Within transition-state theory on rev-vdW-DF2//r²SCAN+rVV10, the reaction N-H* + HfCl4 → N-HfCl3* + HCl at a full inhibitor layer of benzoic acid (bound by PhCOOH + NH2* → C7H5O2* + NH3; 4.3 per nm²) on a-Si3N4 with an areal density of 4.3 per nm² for NH2 and 4.3 per nm² for NH (1.16 nm² cell, gas at 10 Pa) (remark: not checked against measurements; from a constrained structure, not a true saddle; its edge-sharing tetrahedra may be unusually reactive; one patch of a glass that a learned potential made; the final products' energy is unknown; the slab has a lower form; with estimated vibrations) is found to have a log10 of the net rate per site in s⁻¹, ignoring competing reactions (150 °C) of -37.2, a log10 of the net rate per site in s⁻¹, ignoring competing reactions (250 °C) of -30.5 and a log10 of the net rate per site in s⁻¹, ignoring competing reactions (350 °C) of -25.9. The reaction Si(nBu)(OH)3 → C4H11O3Si* + H* (by O-H scission; Si(nBu)(OH)3 = butyltrihydroxysilane) on bare Mo(110) slab (1.12 nm² cell) was studied in RPBE//r²SCAN+rVV10 (remark: r2SCAN+rVV10 missed its lab check on barriers), where its activation barrier (from the adsorbed state) equals 0.29 eV and its transition-state energy (relative to the separated reactants) equals 0.34 eV. a vacancy of S beside a vacancy of S in the same plane in free-standing monolayer MoSSe (Janus 2H) was studied in HSE06 (remark: the same atoms are lower as another defect; such sites, shapes and spins missed their lab check), where its net spin moment (charge +1) equals 1 μB, its net spin moment (charge 0) equals 0.0 μB, its net spin moment (charge -1) equals 1 μB and its net spin moment (charge -2) equals 2 μB. An In atom (bonded to 6 O; to 4 O without the defect; 2.76 Å from the defect) at interstitial H (charge +1; as a hydroxyl; nearest metals Zn at 2.4 Å, Zn at 2.5 Å, Zn at 2.6 Å, In at 2.8 Å and In at 3.6 Å) in a-In–Ga–Zn–O with cation ratio In:Ga:Zn = 4:2:3 was studied in LAK on r²SCAN geometries (remark: such values missed their lab check, which had only other elements; a learned potential made the glass; includes a lasting rearrangement of the glass), where its quadrupole coupling C_Q of ¹¹⁵In equals -204 MHz. O_{N}–v_{N} in sinoite (Si2N2O) (charge +1, spin 1/2, about C1 symmetry, nucleus: Si with 1 O at 1.62 Å and 2 N at 1.71 to 1.73 Å, 3.31 Å from the atom with the most spin) was studied in DD-PBE0 on HSE06 geometries (remark: this charge is never the stable one; the isotropic part lacks core polarization), where its isotropic ²⁹Si hyperfine coupling a equals -242 MHz and its axial ²⁹Si hyperfine coupling b (A∥ = a + 2b) equals -19.1 MHz. Within r²SCAN+rVV10, one Ar atom on suspended graphene with a hexagonal hexavacancy whose 6 edge carbons are substituted with O (at the transition state for passing through) is found to have a deformation energy of the sheet of 0.01 eV and a net spin moment of 0.00 μB. the reaction cyclo[CH2CH2CH2CHCHCH]* → chd* + H* on Al-terminated Al3Ti(110) (chd: 1,3-cyclohexadiene) was studied in harmonic transition-state theory on RPBE//rev-vdW-DF2, where its log10 of the forward rate constant in s⁻¹ (200 °C) equals -0.3, its log10 of the forward rate constant in s⁻¹ (300 °C) equals 2.1, its log10 of the forward rate constant in s⁻¹ (400 °C) equals 3.8 and its log10 of the backward rate constant in s⁻¹ (300 °C, per site at unit coverages) equals 7.8. the gas-phase dissociation THF → C4H7O (SMILES [CH]1CCCO1) + H (parent molecule: tetrahydrofuran) was studied in ωB97M-V//ωB97X-D3(BJ) (remark: not checked against measurements), where its bond dissociation energy at 0 K equals 3.91 eV. HfCl4 on an a-Al2O3 slab with a surface density of 7.2 F per nm² (coverage 0.90 per nm², intact) was studied in RPA+rSE@PBEsol//r²SCAN+rVV10 (remark: not checked against measurements; one small patch, and a learned potential made the glass; the surface is metastable, as it has a lower form; at best metastable, as a reacted form is lower in r2SCAN+rVV10), where its adsorption energy (negative if bound) equals -1.54 eV. An O atom (bonded to 1 In and 3 Zn; 2.98 Å from the defect) at an O vacancy holding two H (charge +2; as one H on metal and a hydroxyl; the missing O was bonded to 4 Zn; nearest metals Zn at 2.0 Å, Zn at 2.3 Å, Zn at 2.3 Å, Zn at 2.3 Å and Zn at 3.5 Å) in a-In–Ga–Zn–O with cation ratio In:Ga:Zn = 1:1:4 was studied in r2SCAN (remark: such values missed their lab check; a learned potential made the glass), where its quadrupole coupling C_Q of ¹⁷O equals 2.68 MHz and its field-gradient asymmetry η equals 0.45. gaseous AuMe(CNMe) (CNMe: methyl isocyanide) was studied in PBE0-D3(BJ), where its dipole moment equals 7.15 D, its HOMO energy equals -6.53 eV, its computed HOMO-LUMO gap equals 5.80 eV, its zero-point energy equals 218.2 kJ/mol, its standard entropy at 298 K equals 363 J/(mol K) and its harmonic wavenumber of the strongest infrared band equals 2320 cm-1. Within PBEsol, the point defect Co_{i} in CoSi (P213) is found to have a local magnetic moment of the Co defect atom along the cell's of 0.57 μB. Within r²SCAN + T-matrix and Boltzmann transport, the point defect F_{As} in zinc-blende BAs (neutral, F relaxed off the site, 1e20 defects/cm³) (remark: this method missed its lab check) is found to have a lattice thermal conductivity at 200 K of 132 W/(m K), a lattice thermal conductivity at 400 K of 81.9 W/(m K) and a lattice thermal conductivity at 600 K of 65.9 W/(m K). An O atom (bonded to 2 In, 1 Ga and 1 Zn at 1.85 to 2.24 Å) in low-density a-InGaZnO4 (ρ = 5.53 g/cm³) (defect-free, quenched sample 7) was studied in r2SCAN (remark: such values missed their lab check; a learned potential made the glass), where its quadrupole coupling C_Q of ¹⁷O equals 3.46 MHz and its field-gradient asymmetry η equals 0.68. Within scalar-relativistic MP2, an isolated neutral F–Xe atom pair (lowest electronic state found, relative to the separate atoms) (remark: not checked against measurements) is found to have an interaction energy (1.1 Å apart) of 48.54 eV, an interaction energy (1.2 Å apart) of 29.46 eV, an interaction energy (1.3 Å apart) of 17.93 eV, an interaction energy (1.4 Å apart) of 10.92 eV, an interaction energy (1.5 Å apart) of 6.597 eV and an interaction energy (1.6 Å apart) of 3.883 eV. Be-doped InAs (F-43m, 2.8×10²⁰ cm⁻³, 1.56% of In sites substituted) (periodic array of neutral dopants, at the undoped r2SCAN+rVV10 lattice) was studied in r2SCAN (remark: the same calculation in HSE06 missed its lab check), where its change from spin-orbit coupling in the optical effective mass (undoped host with as many holes in rigid bands) equals 21 %. Within HSE06+rVV10 on r²SCAN+rVV10 geometries, one Zn atom on defect-free freestanding single-layer GaSe (remark: not checked against measurements) is found to have a barrier to pass through the sheet from where it lands of 2.09 eV. Within r2SCAN, an O atom (bonded to 2 In and 1 Zn; 2.75 Å from the defect) at interstitial H (charge -1; as H on metal; nearest metals In at 1.8 Å, In at 2.1 Å, In at 2.9 Å, In at 2.9 Å and In at 3.2 Å) in amorphous In-Ga-Zn oxide (In:Ga:Zn = 10:1:1) (remark: not checked against measurements; a learned potential made the glass; usually not the lowest form at this charge; without the cell's charged background, about 0.2 eV higher per unit of positive charge; with the core hole its sign may differ) is found to have an initial-state O 1s binding-energy shift (relative to its element's mean in the defect-free film) of -0.57 eV and an initial-state O 1s binding-energy shift (relative to the same atom without the defect) of -0.04 eV. Within rev-vdW-DF2//r²SCAN+rVV10, the etch step *In + *PH + HCl(g) + H2O(g) → *In-Cl + *PH-H + H2O(g) (HCl splitting its H-Cl bond over In and PH, with H2O as the proton's relay) on InP(100)-(2×2), ending in P dimers with one H each (1.39 nm² cell) (remark: not checked against measurements; a lower path may exist) is found to have an activation barrier (from the adsorbed state) of 0.67 eV, a transition-state energy (relative to the separated reactants) of -0.15 eV and a reverse barrier (from the adsorbed products) of 0.99 eV. W at the (11-22)[1-100] symmetric tilt grain boundary in hcp Ru (one solute atom per 0.95 nm²) was studied in r2SCAN (remark: only its sign was checked against measurements; the host has moments that may be an artifact), where its Rice-Wang change in the work of separation per solute atom (negative if embrittling) (solute at its most stable site on either fracture surface) equals -0.14 eV and its change in the work of separation per area (solute at its most stable site on either fracture surface) equals -0.02 J/m². Within r²SCAN+rVV10, GeH4 adsorbed on Si(100)-(2×1), with one Cl on each dimer atom (1.18 nm² cell) (remark: not checked against measurements) is found to have a molecular adsorption energy (negative if bound) of -0.14 eV. The reaction [C2H3O2]* + Ru(dmbd)(CO)3 → [C2H3O2]Ru(dmbd)(CO)2* + CO (Ru(dmbd)(CO)3 = tricarbonyl(2,3-dimethylbutadiene)ruthenium) at a full inhibitor layer of acetic acid (bound by AcOH → C2H3O2* + ½ H2; 6.7 per nm²) on bare Cu(111) slab (1.48 nm² cell) was studied in r²SCAN+rVV10 (remark: an unconfirmed saddle), where its Bader charge of the reacting O atom at the transition state equals -1.25 e, its Bader charge of the reacting Ru atom at the transition state equals 0.91 e and its Bader charge of the reacting C atom at the transition state equals 1.08 e. An O atom (bonded to 2 In and 2 Zn; 2.74 Å from the defect) at an O vacancy (charge +2; the missing O was bonded to 4 In and 1 Zn; nearest metals Zn at 2.2 Å, In at 2.5 Å, In at 2.6 Å, In at 2.7 Å and In at 2.8 Å) in non-crystalline In-Zn oxide of metal composition In:Zn = 5:1 was studied in r2SCAN (remark: such values missed their lab check; a learned potential made the glass), where its quadrupole coupling C_Q of ¹⁷O equals -2.66 MHz and its field-gradient asymmetry η equals 0.79. Within rev-vdW-DF2 with spin-orbit coupling, a 5-layer stack of BN in Ab Ca Ab Ba Ac stacking (sites lettered from the bottom, anions in capitals) (remark: not checked against measurements) is found to have a conduction band minimum relative to the vacuum above (at M) of -1.645 eV, a share of the conduction band minimum on layer 1 from the bottom of 2 %, a share of the conduction band minimum on layer 2 from the bottom of 12 %, a share of the conduction band minimum on layer 3 from the bottom of 33 %, a share of the conduction band minimum on layer 4 from the bottom of 38 % and a share of the conduction band minimum on layer 5 from the bottom of 15 %.